First-principles data

orthorhombic Sm-Ni-Zn compound SmNiZn2 (No. 63) / r2SCAN / incompressibility 89 GPa
rhombohedral As1 K1 S2 (No. 148) / r²SCAN+rVV10 / mean atomic volume 27.4 Å³/atom